At the DFT-LDA level, ScIn3GaN5 (R3m) (-2.25% biaxial strain in the (0001) plane) shows a calculated minimum direct band gap of 0.502 eV. At the DFT (PBEsol) level, Lu2SbTe (R3m) shows a mean atomic volume of 27.1 Å³/atom.